First-principles data

CuZrTiO5 (P212121) was studied in r2SCAN+U, where its energy above hull equals 24 meV/atom and its density equals 5.29 g/cm³.